Calculated properties

We ran DFT (r2SCAN) on NbAl$_{3}$Li$_{4}$O$_{8}$ (R3m, #160) and found that its energy above the convex hull of competing phases is 14 meV atom⁻¹.
When GaAsO$_{4}$ (P2$_{1}$/c, #14) is calculated with DFT (r2SCAN), the energy above the convex hull of competing phases is 23 meV atom⁻¹.
When Ni$_{3}$Ge (P6$_{3}$/mmc, #194) is calculated with DFT (r2SCAN), the energy above the convex hull of competing phases is 25 meV atom⁻¹ and the density of states at the Fermi level is 0.54 per eV per atom.
When Ni$_{2}$O$_{3}$ (R$\bar{3}$, #148) is calculated with r2SCAN+U, the energy above the convex hull of competing phases is 41 meV atom⁻¹.
We ran DFT (r2SCAN) on Si$_{7}$As$_{5}$ (P2/m, #10) and found that its energy above the convex hull of competing phases is 19 meV atom⁻¹.
We ran DFT (r2SCAN) on W$_{3}$B$_{5}$ (P$\bar{6}$2m, #189) (remark: with spin-orbit coupling) and found that its energy above the convex hull of competing phases is 125 meV atom⁻¹.
When Na$_{2}$S$_{3}$ (C2/c, #15) is calculated with r2SCAN+rVV10, the energy above the convex hull of competing phases is 22 meV atom⁻¹.
When SnBaTl$_{2}$Te$_{4}$ (P$\bar{4}$2$_{1}$c, #114) is calculated with r2SCAN+rVV10, the energy above the convex hull of competing phases is -3 meV atom⁻¹.
When Mo$_{2}$SiSe$_{2}$S$_{4}$ (P$\bar{3}$m1, #164) is calculated with r2SCAN+rVV10, the energy above the convex hull of competing phases is 40 meV atom⁻¹.
When TaVO4 (I41md) is calculated with r2SCAN+U, the energy above the convex hull of competing phases is 20 meV atom⁻¹.
When Tm3As2S3 (I4/mmm) is calculated with r2SCAN+rVV10, the energy above the convex hull of competing phases is 42 meV atom⁻¹ and the density of states at the Fermi level is 0.15 per eV per atom.
We ran DFT (r2SCAN) on Dy2Pd2Pb (P4/mbm) and found that its energy above the convex hull of competing phases is -42 meV atom⁻¹ and its density of states at the Fermi level is 0.51 per eV per atom.
When TiZr$_{3}$Pb$_{4}$O$_{12}$ (Cm, #8) is calculated with hybrid DFT (HSE06) (remark: with spin-orbit coupling), the energy above the convex hull of competing phases is 51 meV atom⁻¹.
When UMnPb$_{2}$O$_{6}$ (R3, #146) is calculated with r2SCAN+U, the energy above the convex hull of competing phases is 36 meV atom⁻¹.
We ran DFT (r2SCAN) on In$_{6}$SnO$_{14}$H$_{7}$ (P1, #1) and found that its energy above the convex hull of competing phases is 31 meV atom⁻¹.
We ran DFT (r2SCAN) on OsReTa$_{2}$HfB$_{2}$ (Amm2, #38) and found that its energy above the convex hull of competing phases is 63 meV atom⁻¹ and its density of states at the Fermi level is 0.24 per eV per atom.
We ran DFT (r2SCAN) on TiHf$_{3}$Pb$_{4}$O$_{12}$ (Pm, #6) (remark: with spin-orbit coupling) and found that its energy above the convex hull of competing phases is 31 meV atom⁻¹.
We ran hybrid DFT (HSE06) on YLaCS (R3m, #160) and found that its energy above the convex hull of competing phases is 55 meV atom⁻¹.
We ran DFT (PBEsol) on Mg$_{5}$Sn$_{3}$C$_{2}$N$_{10}$ (R$\bar{3}$m, #166) and found that its energy above the convex hull of competing phases is 27 meV atom⁻¹.
We ran DFT (r2SCAN) on Al$_{5}$Ni$_{4}$Mn$_{7}$ (P4mm, #99) and found that its energy above the convex hull of competing phases is 16 meV atom⁻¹ and its density of states at the Fermi level is 0.50 per eV per atom.
We ran r2SCAN+rVV10 on LaYZnGaGeAsO2 (R3m) and found that its energy above the convex hull of competing phases is 76 meV atom⁻¹.
When Ag$_{2}$Li$_{4}$PoTe$_{2}$ (P$\bar{3}$m1, #164) is calculated with r2SCAN+D4 (remark: with spin-orbit coupling), the energy above the convex hull of competing phases is 73 meV atom⁻¹.
We ran DFT (r2SCAN) on NiFe₃YbSb₁₂ (R3̄) (remark: with spin-orbit coupling) and found that its energy above the convex hull of competing phases is 42 meV atom⁻¹.
We ran r2SCAN+rVV10 on In$_{3}$TlCd$_{7}$Rb$_{3}$Sb$_{13}$ (Cm, #8) and found that its energy above the convex hull of competing phases is 10 meV atom⁻¹.